We ran vdW-DF2 on a Cu atom occupying an Au lattice site (6-fold site) in In$_{2}$ZnAu$_{7}$Sb$_{2}$ (Fmmm) (1 in 14) (remark: doubtful: it includes the strain energy of another functional's geometry) and found that its substitution energy is 0.32 eV.
When ScNbSi (P4/nmm) is calculated with DFT (PBEsol) (remark: doubtful: the average over energy may be far from the value at the Fermi level itself, and can even change the other way), the density of states within about 0.4 eV of the Fermi level is 0.793 states/eV per atom.
When a neutral Se-on-Pt antisite (6-fold site) in AgPt$_{2}$Se$_{3}$ (P$\bar{3}$m1) (36-atom cell) is calculated with DFT (r2SCAN), the computed gap between filled and empty levels is 0.041 eV.
We ran hybrid DFT (HSE06) on AuLiS$_{2}$(110) (C2/m) (12.6 Å film) and found that its ionization potential is 5.91 eV.
When a Br atom occupying a Se lattice site in a sheet of ZnSnSSe (25% Br) is calculated with DFT (PBEsol) (remark: doubtful: the moment doesn't fit the electron count, so bands are partly filled on this k-mesh), the net spin moment of the cell is 0.875 μB and the largest spin moment on one atom is 0.137 μB.
When a neutral S vacancy (site 2 of 3) in Sn5S6Se4 (P-3m1) (45-atom cell, from the pure elements) is calculated with DFT-LDA (remark: doubtful: it includes the strain energy of another functional's geometry), the formation energy is 1.50 eV.
We ran DFT (r2SCAN) on Mo$_{4}$W$_{2}$TaTi$_{2}$(100) (C2/m) (12.7 Å film) and found that its density of states within about 0.2 eV of the Fermi level is 0.842 states/eV per atom.
When Zn$_{2}$CuY$_{3}$Mg$_{3}$(10$\bar{1}$0) (P$\bar{6}$2m) (19.2 Å film) is calculated with DFT (r2SCAN), the surface energy is 1.32 J/m2.
We ran DFT (PBEsol) on Au substituting for Ta in Ba2LaTaO6 (R-3) (1 in 4) and found that its computed widest gap near the Fermi level is 1.940 eV and its computed gap between filled and empty levels is 1.940 eV.
We ran DFT (r2SCAN) on a neutral S vacancy (next to 1 Nb and 2 Sn) in a sheet of NbSn2S6 (27-atom cell, from the pure elements) and found that its formation energy is 1.74 eV.
When an Au atom occupying a Cu lattice site in CuNi$_{3}$La$_{2}$As$_{4}$ (P$\bar{4}$m2) (1 in 4) is calculated with hybrid DFT (HSE06), the density of states within about 0.4 eV of the Fermi level is 0.277 states/eV per atom.
When RhRb$_{2}$Cs$_{2}$O$_{4}$ (Cm) is calculated with vdW-DF-cx, the largest spin moment on one atom is 1.491 μB and the energy of mixing from Cs4RhO4 and Rb4RhO4 in the C2/m structure is 6.811 meV/atom.
When RhSnTe (P21/c) is calculated with vdW-DF3-opt2 (remark: doubtful: it includes the strain energy of another functional's geometry), the formation energy is -0.47 eV/atom.
We ran DFT (r2SCAN) on CrTi$_{2}$CN$_{2}$(001) (Immm) (13.3 Å film) and found that its mean distance to the nearest neighbour is 2.069 Å, its distance between the film's outermost nuclei is 11.90 Å and its shortest distance between two atoms is 2.008 Å.
When Cu$_{4}$Sc$_{3}$Si$_{2}$(10$\bar{1}$0) (P$\bar{6}$2m) (11.0 Å film) is calculated with hybrid DFT (HSE06) (remark: doubtful: it includes the strain energy of another functional's geometry), the surface energy is 1.90 J/m2.
When anti-bixbyite Zn$_{3}$N$_{2}$ is calculated with r²SCAN+D3(BJ)-ATM, the formation energy is -0.05 eV/atom. In experiments on it, the formation enthalpy is -23 kJ/mol (cubic).
When a Mo atom occupying a Zr lattice site (site 2 of 4) in Zr$_{3}$CN$_{2}$ (P$\bar{6}$m2) (5.56% Mo) is calculated with DFT (r2SCAN), the lattice constant a is 3.203 Å, the lattice constant c is 16.59 Å, the mean distance from the doped site to its 6 nearest neighbours is 2.256 Å and the change in volume per atom is -1.129 %.
We ran DFT (PBEsol) on PdLa$_{2}$Ge$_{2}$ (C2/m) (remark: without LO-TO splitting) and found that its highest zone-center phonon is 239 cm-1.
When a nanosheet of Y$_{2}$CBr$_{2}$ (R$\bar{3}$m) (1 layer) is calculated with HSE06+D3, the electron effective mass is 0.37 m_e.
When Hf$_{3}$Sr$_{2}$S$_{8}$ (C2/m) is calculated with M05-2X, the computed widest gap near the Fermi level is 4.998 eV and the computed gap between filled and empty levels is 4.998 eV.
We ran DFT (r2SCAN) on Ti4Al3 (Cmmm) and found that its lattice constant a is 5.148 Å, its lattice constant b is 8.917 Å and its lattice constant c is 4.932 Å.
We ran MACE-MPA-0 (machine-learned potential) on a neutral Sr interstitial in Sc$_{2}$Sr$_{2}$BaO$_{6}$ (I4/mmm) (33-atom cell, from the pure elements) and found that its formation energy is 4.42 eV.
When a (110) thin film of TiZrO$_{4}$ (about 7 Å thick ({100} on the underlying tetragonal axes)) is calculated with DFT (r2SCAN), the computed smallest direct gap is 3.045 eV.
We ran optB88-vdW on a Bi atom occupying a Te lattice site (next to 2 Hf and 1 Zr) in a sheet of ZrHfS$_{2}$Te$_{2}$ (25% Bi) and found that its work function is 5.31 eV.